- beta-Ti3Au (Pm-3n), W substituting for Au, 12.5% W: r2SCAN D(E) averaged from about 0.4 eV below to about 0.4 eV above EF 1.134 states/eV per atom
- V-Mo-Co compound V2MoCo (Fm-3m, No. 225), neutral Mo vacancy (Vac_Mo), 32 atoms/cell: PBEsol D(E) averaged from about 0.4 eV below to about 0.4 eV above EF 1.148 states/eV per atom, spin polarisation in the vicinity of the Fermi level 16.48 %, total spin moment per cell 5.58 Bohr magnetons, maximum local spin moment 0.742 Bohr magnetons
- La-Cu-Ga compound La2Cu3Ga (Fmmm, No. 69): rev-vdW-DF2 D(E) averaged from about 0.4 eV below to about 0.4 eV above EF 0.859 states/eV per atom
- La-Pd-Rh-Hg compound LaPd2Rh2Hg (Imm2, No. 44): LDA (VWN) D(E) averaged from about 0.4 eV below to about 0.4 eV above EF 1.018 states/eV per atom
- yttrium palladium boride Y2Pd6B (Fm-3m, No. 225): BEEF-vdW D(E) averaged from about 0.4 eV below to about 0.4 eV above EF 0.414 states/eV per atom
- PdNi2Sn (P4/mmm), In substituting for Sn, 25% In: r2SCAN D(E) averaged from about 0.4 eV below to about 0.4 eV above EF 0.865 states/eV per atom
- monoclinic Nb6C5 (C2/m): TM D(E) averaged from about 0.4 eV below to about 0.4 eV above EF 0.352 states/eV per atom
- Co3CuS8 (R-3), Te substituting for S (next to 3 Co and 1 S), 1 in 16: MS-B86bl D(E) averaged from about 0.4 eV below to about 0.4 eV above EF 0.548 states/eV per atom